Simulation summary

We ran r2SCAN with HSE06 band edges on V on Zn's site in BiZn2VO6 [P-1] (site 2i at 0.28 0.39 0.67) and found that its E_CBM - E(0/+) is 0.86 eV.